Simulation summary

Within DFT (PBEsol), TlK$_{2}$RbBr$_{4}$ (P2/m) is found to have a min. optical phonon freq. at Γ (imag. as negative) of 29.99 1/cm, an ε$_{∞}$ (isotropic average) of 3.087 and an orientationally averaged refractive index in the long-wavelength limit of 1.757. Within DFT (PBEsol), Zr2VC3 (Immm) is found to have a min. optical phonon freq. at Γ (imag. as negative) of 154.0 1/cm, an electron-phonon coupling constant λ of 1.233 and an electron mean free path λ (300 K) of 1.814 nm. ZnCd$_{2}$Mg$_{3}$Te$_{6}$ (P3m1) was studied in DFT (r2SCAN), where its volume per atom equals 33.4 Å³ per atom. NaZn2AlSe3S (Cm) was studied in r2SCAN+D4, where its ε$_{∞}$ (isotropic average) equals 5.175 and its orientationally averaged refractive index in the long-wavelength limit equals 2.275.